Simulation summary

[RPBE on rev-vdW-DF2 geometries] one Ta atom on a free-standing trigonal-prismatic (1H) TaS₂ monolayer missing one S atom from its upper face (remark: not checked against measurements): crossing barrier from the upper face to the lower face, with the landed adatom as initial state = 2.22 eV, permeation barrier through the sheet from the lower side, relative to the adsorption site where the atom lands = 1.84 eV
[harmonic transition-state theory on rev-vdW-DF2] cyclo[CH₂CHCHCHCHCH]* decomposition to C₆H₆* and adsorbed atomic hydrogen on the (211) surface of rhodium (remark: this method missed its lab check on barriers): log₁₀ of the forward rate constant kf (s⁻¹) at 200 °C = 10.1, log₁₀ of the forward rate constant kf (s⁻¹) at 300 °C = 10.6, log₁₀ of the forward rate constant kf (s⁻¹) at 400 °C = 11.0, log10 of the reverse reaction rate per site in s⁻¹ at unit coverages and 300 °C = 4.1
[rev-vdW-DF2] substitutional Ga on the Se site in freestanding 2H-MoSe₂ monolayer (remark: not checked against measurements): neutral formation energy referenced to solid Ga and solid Se = 3.09 eV
[r²SCAN with semicore states] amorphous InGaZnO₄ generated with a cooling rate of 270 K/ps, Ga atom (bonded to 4 O at 1.85 to 1.89 Å), no defects, quench #6 (remark: such values missed their lab check; a learned potential made the glass): ⁷¹Ga NMR quadrupolar coupling parameter C_Q = 23.2 MHz
[rev-vdW-DF2 on r²SCAN+rVV10 geometries] densified amorphous SiO2, one NH3 molecule, at one cell's bottleneck, in a ring of 8 Si and 8 O atoms, centred 1.74 Å from the nearest atom of the undisturbed glass, closest contact H to O 1.82 Å (remark: not checked against measurements; the glass is a bond-switching model; one of the path's saddles is unconfirmed, so the barrier may be too low; a lower path may be missing): permeation activation energy EP (maximum along the most favorable pathway through the glass, measured from the free gas) = 1.04 eV, diffusion energy barrier ΔE_diff (top of the easiest pathway through the glass, with the lowest-energy site as zero) = 1.55 eV
[r²SCAN] SiC [F4̄3m], Ti on Si's site at the extrinsic stacking fault on (111), q = 0 (remark: not checked against measurements): ΔE_seg (site adjacent to the fault plane, nearest position, negative = segregation favored) = -0.087 eV, Δγ per 1% of sites (dilute random solution estimate) = -1.6 mJ/m²
[transition-state theory on rev-vdW-DF2//r²SCAN+rVV10] clean (111) surface of copper, reaction Mo(cht)(CO)3 → C10H7MoO3* + H* (by C-H scission; Mo(cht)(CO)3 = tricarbonyl(cycloheptatriene)molybdenum), in-plane cell area 0.88 nm², pressure of the gas 10 Pa (remark: this method missed its lab check on sticking probabilities; crowded by its periodic images): decadic logarithm of the reverse reaction rate constant, k in s⁻¹, at 250 °C = 7.6, log10 of the reactive uptake coefficient at 250 °C = -3.2
[ωB97M-V//r²SCAN+rVV10] fluorinated rutile SnO2(110), with 9.3 F per nm², reaction SnCl4* → Sn vacancy + SnCl4(g) at a top Sn atom (originally bonded to 5 O and 1 F), 1.29 nm² cell (remark: not checked against measurements; a state may be metastable; sensitive to the slab's thickness; the last uptake includes an O atom's return to its site): E_des of the etch product = 1.56 eV
[PBE0-D3(BJ)//ωB97X-D3(BJ)] reaction MoO₂HCl(g) → Mo(O)HCl(g) + O(g) (remark: not checked against measurements): bond dissociation energy at 0 K = 6.07 eV
[ωB97M-V/C-PCM//B3LYP-D4] neutral aqueous hydrolysis of Si(NH₂)₃–N(CH₃)SiH₃ (a cluster mimicking SiCN) at the Si–N bond, +3 explicit H2O, pure H2O, associative (remark: this method missed its lab check): ΔG(INT3, adduct) vs. separated reactants at 25 °C = 72.8 kJ mol⁻¹, fourth transition-state free energy with respect to infinitely separated reactants (silicon–nitrogen bond cleavage, 25 °C) = 81.4 kJ mol⁻¹, G(product complex) − G(separated reactants) at 25 °C = -32.8 kJ mol⁻¹
[HSE06//r²SCAN+rVV10] bare AlN(101̄0) following fluorine adsorption, 8.6 × 10¹⁴ cm⁻² F added, 0.93 nm² supercell (remark: a rebuilt layer, which a real surface needn't reach): energy of the highest occupied electronic state in the slab's upper half, with the vacuum level at zero = -7.51 eV, local LUMO energy in the slab's upper half (vacuum level as zero) = -2.84 eV
[r²SCAN] HfO₂(010) slab [P2₁/c], baddeleyite structure, axes a < b < c, β = 100°, 15.5 Å slab, relaxed in the 1×1 cell, cut between atomic planes 0.08 Å apart, with O outermost on both sides, for the Hf atom 1.06 Å below the outermost atom (remark: may depend on the slab's thickness; the slab may have begun to change phase, so it may depend on the thickness): d_min(Hf–O), lower of 2 distinct values = 1.972 angstrom, d_min(Hf–O), higher of 2 distinct values = 1.982 angstrom
[r²SCAN] polar orthorhombic (Pca21) Hf0.5Zr0.5O2, (111) film at +2% biaxial strain, one quasi-random Hf16Zr16O64 cell, uniform polarization reversal with the polar and spacer layers swapping roles (remark: not checked against measurements): spontaneous polarization Ps (half the switched charge along c) = 46.0 μC/cm²
[ωB97M-V/SMD//B3LYP-D4] first transition state in the aqueous cleavage of the Si-O bond of Si(CH3)2F-OSiH3 (a cluster model of a low-k organosilicate) by HF, 3 further explicit waters, etchant at 1 mol/L, associative path; at this point: Si-F forms and 2 H transfers: Wiberg bond index of the Si–O bond to the leaving group = 0.66, intrinsic atomic orbital (IAO) charge on the Si center = 1.73 e, partial charge on the leaving oxygen from intrinsic atomic orbital analysis = -0.99 e, Wiberg bond index of the forming Si–F bond = 0.32
[transition-state theory on optB88-vdW//r²SCAN+rVV10] amorphous Si₃N₄ surface with 4.3 NH₂ nm⁻² and 4.3 NH nm⁻², (3-aminopropyl)triethoxysilane adsorbed, surface cell area 1.16 nm² (remark: not checked against measurements; crowded by its periodic images; one patch of a glass that a learned potential made; the slab has a lower form): Arrhenius parameter Ea of molecular desorption at 250 °C = 1.43 eV, 150 °C rate constant for desorption as the intact molecule, as log10(k/s⁻¹) = 3.6, 250 °C rate constant for desorption as the intact molecule, as log10(k/s⁻¹) = 6.9, 350 °C rate constant for desorption as the intact molecule, as log10(k/s⁻¹) = 9.1, 450 °C rate constant for desorption as the intact molecule, as log10(k/s⁻¹) = 10.7
[r²SCAN] WC [P-6m2], free-standing 0.44 nm thick (11-20) film, 3 atomic layers, 300 K, current along [1-100] (remark: not checked against measurements; magnetic here, unlike the bulk, perhaps spuriously; functionals differ widely on its moments; another spin state competes): ballistic conductance per unit width for a Fermi level shift of -0.2 eV = 3.83 G₀/nm, ballistic conductance per unit width for a Fermi level shift of -0.1 eV = 4.04 G₀/nm, ballistic conductance per unit width for a Fermi level shift of +0.1 eV = 3.81 G₀/nm, ballistic conductance per unit width for a Fermi level shift of +0.2 eV = 3.06 G₀/nm